Computed values

When tetragonal Ru₃Cu₃NbTa (space group P4mm) is calculated with HSE06 hybrid DFT, the energy of formation is -0.08 eV/atom.
We ran r2SCAN meta-GGA on Cs2SnCl4IBr (space group I4mm) and found that its calculated band gap is 1.93 eV.
We ran optB88-vdW on tetragonal Ag₂CaGe₂ (space group I4/mmm) (cell parameters taken from CaNi₂Ge₂) and found that its density of states within about 0.2 eV of the Fermi level is 0.236 states/eV per atom.
When trigonal V₂O (space group P3̄m1) is calculated with DFT (PBEsol), the volume is 10.2 Å³/atom.